DFT results

- IrSbSe (P2_1/c, monoclinic): r²SCAN single-crystal elastic constant C46 -21.5 GPa
- CrO3 (Pmc2_1, orthorhombic): r²SCAN+rVV10 effective mass of electrons along the crystallographic a axis 0.81 m_0, electron mass parallel to the b-axis 3.9 m_0, electron effective mass along c 6.7 m_0
- La2Zn4Ga3Si (P-4m2): r²SCAN reflection dip wavelength λ_dip 690 nm, minimum reflectance of the dip 55 %
- Ru2K3O6 (R3, rhombohedral): HSE06 theoretical minimum direct band gap 1.73 eV
- Al2HfSc5 (Pbam, orthorhombic): r²SCAN single-crystal elastic constant C11 143 GPa, single-crystal elastic constant C12 22.2 GPa, single-crystal elastic constant C13 46.4 GPa, single-crystal elastic constant C22 138 GPa, single-crystal elastic constant C23 45.7 GPa, single-crystal elastic constant C33 120 GPa
- ZnPdIrZr (F-43m, cubic): r²SCAN reflection dip wavelength λ_dip 480 nm, minimum reflectance of the dip 38 %
- In5Ag3Ba2 (Ibam, orthorhombic): r²SCAN number of 5p electrons per indium atom in filled states 2.4, In 5p-band center vs. E_F (occupied states) -2.27 eV
- Ti3PtAl2N (Fd-3m): r²SCAN optical reflectivity R at 450 nm 40 %, optical reflectivity R at 550 nm 47 %, optical reflectivity R at 633 nm 56 %, optical reflectivity R at 650 nm 57 %
- SnMnMgF6 (P312, trigonal): HSE06 theoretical band-gap energy 4.51 eV
- BaFe2Nb2P6O24 (R3, rhombohedral): r²SCAN+U shifted to the HSE06 gap RI (long-wavelength limit) 1.79, ε_inf 3.22, refractive index at a wavelength of 589 nm 1.84, long-wavelength birefringence 0.026, birefringence at 589 nm 0.027, V-number 23
- Mg4RhAu2 (R-3m): r²SCAN shear modulus μ 35.7 GPa, elastic modulus 93.8 GPa, Poisson's ratio ν 0.31, D_calc 7.73 g cm⁻³, bulk modulus 83.6 GPa, universal elastic anisotropy index 0.05
- GaMgAgSe3 (Cm, monoclinic): r²SCAN+rVV10 single-crystal elastic constant C46 -6.5 GPa
- Bi5La8Se (I-4, tetragonal): r²SCAN+rVV10 nearest-neighbour La–Se distance 3.06 Å, nearest-neighbour La–Bi distance 3.23 Å
- CsFeCr2O8 (C2/m): r²SCAN+U largest sphere-integrated spin magnetic moment 3.99 Bohr magnetons
- Pt2La3Ge4 (C2/m, monoclinic): r²SCAN number of 4s electrons per germanium atom in filled states 1.4, Ge 4s-band center vs. E_F (occupied states) -8.71 eV, number of 4p electrons per germanium atom in filled states 2.8, Ge 4p-band center vs. E_F (occupied states) -2.91 eV
- Co2YAsN (Cmcm, orthorhombic): r²SCAN Bader partial charge averaged over Y sites 1.88 e, Bader partial charge averaged over Co sites 0.23 e, Bader partial charge averaged over As sites -0.72 e, Bader partial charge averaged over N sites -1.61 e
- ordered PbI1.5Br0.5 (P6_3mc, hexagonal): r²SCAN+rVV10 shifted to the HSE06 gap RI (long-wavelength limit) 2.40, ε_inf 5.77, refractive index at a wavelength of 589 nm 2.58, long-wavelength birefringence 0.053, birefringence at 589 nm 0.069, V-number 11
- BaC2 (C2/c, monoclinic): r²SCAN effective mass of electrons 0.54 m_0
- Ag5YCa4 (P4/mmm, tetragonal): r²SCAN theoretical band-gap energy 0.00 eV
- SnMgBa (P4/nmm, tetragonal): r²SCAN electric field gradient V_zz at Ba 4.53 ×10²¹ V/m², asymmetry parameter of the electric field gradient at Ba 0.00, magnitude of the Ba quadrupole coupling constant 25.9 MHz, Ba NQR frequency ν_NQR (highest line) 12.9 MHz, electric field gradient V_zz at Mg -0.19 ×10²¹ V/m², asymmetry parameter of the electric field gradient at Mg 0.00
- Cu3AgSe2 (C2/m, monoclinic): r²SCAN optical reflectivity R at 450 nm 37 %, optical reflectivity R at 550 nm 41 %, optical reflectivity R at 633 nm 41 %, optical reflectivity R at 650 nm 41 %
- Zr7Zn (P4/mmm): r²SCAN Bader partial charge averaged over Zr sites 0.19 e, Bader partial charge averaged over Zn sites -1.30 e
- PtNi6Co2 (C2/m, monoclinic): r²SCAN single-crystal elastic constant C11 349 GPa, single-crystal elastic constant C12 187 GPa, single-crystal elastic constant C13 133 GPa, single-crystal elastic constant C22 295 GPa, single-crystal elastic constant C23 188 GPa, single-crystal elastic constant C33 342 GPa
- Gd2O2Te (I4/mmm): r²SCAN energy separation to the next valence band of the same spin 0.00 eV
- Ba2CuTeO6 (I4/mmm): r²SCAN Pugh's ratio B/G 1.83, P-wave velocity V_P 5.49 km s⁻¹, shear sound velocity 3.08 km s⁻¹, mean sound speed 3.43 km s⁻¹, T_D 428 K, minimum lattice contribution to the thermal conductivity 1.1 W/(m·K)
- AlZr2Sb3 (P-4m2, tetragonal): r²SCAN atomic volume 22.7 Å3/atom
- BiSnAs2 (R3m, rhombohedral): r²SCAN+rVV10 ε_2^inter(0.5 eV) 24, ε_2^inter(0.75 eV) 29, ε_2^inter(1 eV) 32, ε_2^inter(1.25 eV) 25, ε_2^inter(1.5 eV) 21, ε_2^inter(2 eV) 25
- RbK2PuBr6 (P21/c): r²SCAN+rVV10 μ_0M 0.16 T
- PdMnRbCl6 (Cm, monoclinic): r²SCAN+U+rVV10 effective mass of electrons 0.17 m_0
- CuMnHfS4 (Imma): r²SCAN ΔH_f -1.18 eV per atom
- ZnAgBa2 (P4/mmm, tetragonal): r²SCAN ε_2^inter(0.5 eV) 29, ε_2^inter(0.75 eV) 17, ε_2^inter(1 eV) 12, ε_2^inter(1.25 eV) 15, ε_2^inter(1.5 eV) 9.7, ε_2^inter(2 eV) 5.2
- NiMg14CaO16 (Pmmm, orthorhombic): r²SCAN+U atomic volume 9.6 Å3/atom